Computed values

FeS, freestanding sheet
functional: DFT (r2SCAN)
WF: 4.9 eV

NbW3Te4Se4, sheet
functional: DFT-LDA
theoretical E_g: 0.0 eV

Pd3Pb2S2 in R-3m, neutral Pd-on-Pb antisite (6-fold site), 28-atom cell, from the pure elements
functional: MACE-MPA-0 (machine-learned potential)
defect formation energy: 1.5 eV

HfN3Zr2 in P-3m1
functional: DFT (PBEsol)
E_f: -1.9 eV atom⁻¹

S2Se2SnZr in Pm, freestanding sheet, 2-layer-thick film
functional: PBE+D3(BJ)
remark: doubtful
WF: 6.0 eV

KO3Ta in Amm2
functional: PBE0@PBE
theoretical E_g: 4.7 eV
experiment: KO3Ta (perovskite, cubic, Pm-3m): band gap = 3.65 eV (77 K, second of two analyses, Faraday effect)

NTi(001) surface, t_film = 6.4 Å
functional: LDA (VWN)
DOS within ~0.2 eV of E_F: 0.402 states/eV per atom

skippenite (Bi2Se2Te), freestanding sheet, 2-layer-thick film
functional: DFT (PBE)
conduction band minimum below the vacuum level: 4.6 eV

ordered MgCl1.5Br0.5(11-20) surface in P-6m2, t_film = 6.5 Å
functional: DFT (PBEsol)
conduction band minimum below the vacuum level: 3.6 eV

beta-Cl3Ti
functional: DFT (PBE)
remark: doubtful: the k-mesh, or the interpolation on it, may be too coarse
spin polarisation near the Fermi level: 35.26 %
maximum atom-resolved spin moment: 0.115 μB

PdSn4 in Ccce
functional: DFT (r2SCAN)
DOS within ~0.2 eV of E_F: 0.317 states/eV per atom

AgCl2Na in Pmmn
functional: DFT (r2SCAN)
remark: doubtful: it includes the strain energy of another functional's geometry
E_f: -1.4 eV atom⁻¹

Ni2GaSb in Pmn21, (100) surface, 7.3 Å film
functional: DFT (PBEsol)
WF: 4.6 eV

CsMnP(100) surface in P4/nmm, t_film = 9.5 Å
functional: DFT (PBEsol)
DOS within ~0.2 eV of E_F: 0.656 states/eV per atom
spin polarisation near the Fermi level: -17.54 %
maximum atom-resolved spin moment: 2.527 μB

ReRu3(0001) surface in P63/mmc, t_film = 4.3 Å
functional: DFT (PBE)
average nearest-neighbour interatomic distance: 2.515 Å
z_max − z_min of the slab's atomic positions: 2.011 Å
shortest interatomic contact: 2.515 Å

ordered Hf0.5Zr0.5O2 in Pc
functional: DFT (PBEsol)
a-axis length: 5.053 Å
lattice parameter b: 5.032 Å
lattice constant c: 5.238 Å
volumetric mass density: 8.321 g/cc
average nearest-neighbour interatomic distance: 2.064 Å
conventional unit cell angle β: 90.20 degrees